Calculated properties

Calculations on a neutral Te vacancy (site 5 of 6) in a sheet of Bi3SbTe6 (20-atom simulation cell) with PBE0@PBE (remark: doubtful) yield an IP of 5.04 eV.

Calculations on In at the Sn position in A15 Nb3Sn (Pm-3n) (1-in-8 replacement) with GGA-PBEsol yield an average DOS within approximately ±0.4 eV of the Fermi level of 1.182 states/eV per atom.

Calculations on a (110)-oriented body-centered cubic V surface (16.7 Å thin film) with GGA-PBEsol yield an average nearest-neighbour interatomic distance of 2.508 Å, a slab thickness between the outermost nuclei of 14.39 Å and a minimum interatomic distance of 2.464 Å.

Calculations on Ge3CSi12 (R3) with GFN1-xTB (tight binding) yield a V/N of 19.0 Å³/atom.

Calculations on the (100) surface of Sr2MgWO6 (I4/m) (8.4 Å film) with r²SCAN yield an IP of 5.51 eV.

Calculations on a (100)-oriented GaAl4Sb5 surface (Imm2) (8.7 Å thin film) with GGA-PBEsol yield an IP of 4.81 eV.

Calculations on the (10-10) surface of InAl2 (P-3m1) (10.6 Å film) with GGA-PBE yield an average nearest-neighbour interatomic distance of 2.854 Å, a slab thickness between the outermost nuclei of 9.464 Å and a minimum interatomic distance of 2.726 Å.

Calculations on a sheet of SbBr3 (C2/m) (1 layer) with PET-OMat-S+D3(BJ) (machine-learned potential) yield a formation enthalpy of -0.84 eV atom⁻¹.

With GGA-PBE, we obtain for NaLi3Sb2Nb2O12 (R3) a stiffness matrix element C44 of 103.6 GPa and a highest phonon frequency at q = 0 for the cell used in the calculation of 827.6 cm⁻¹.

Calculations on an isolated sheet of HfSnS2Se2 (Cm) (N = 2 layers) with PBE+D3(BJ) yield an average nearest-neighbour interatomic distance of 2.581 Å, a thickness t measured between outermost atomic centres of 9.121 Å and a mean interlayer spacing ⟨d⟩ of 6.014 Å.

With MACE-MPA-0 (machine-learned potential), we obtain for a neutral Ti-on-Sb antisite in ZrTiAl2Sb2 (F222) (36-atom cell, μi = μi(pure element)) a defect formation energy of 0.16 eV.

With GGA-PBEsol, we obtain for ScVSi2S2 (P4mm) an average DOS within approximately ±0.4 eV of the Fermi level of 0.450 states/eV per atom.

With GGA-PBEsol, we obtain for TiSiO4 (Pmn21) a lattice parameter a of 2.805 Å, a lattice parameter b of 8.892 Å, a c-axis lattice parameter of 4.375 Å, a theoretical density of 4.259 g/cc, an average nearest-neighbour interatomic distance of 1.823 Å and a minimum interatomic distance of 1.784 Å.

Calculations on YScTa2Ga4As4 (C222) with GGA-PBEsol yield a calculated band-gap energy of 0.00 eV.

With revPBE, we obtain for a neutral S vacancy in shandite Co3Sn2S2 (28-atom simulation cell) an average DOS within approximately ±0.4 eV of the Fermi level of 0.591 states/eV per atom, a spin polarization ratio near the Fermi energy of 7.71 %, a net μ_spin per cell of 3.934 Bohr magnetons and a max. atomic spin moment ms of 0.713 Bohr magnetons.

Calculations on the (100) surface of Zn5S4Te (I-4m2) (5.9 Å film) with GGA-PBEsol (remark: doubtful: the cells may differ in a second way, such as a distortion that only some of them made, so their differences needn't come from the stated change) yield a calculated lowest direct band-gap energy E_dir of 1.399 eV.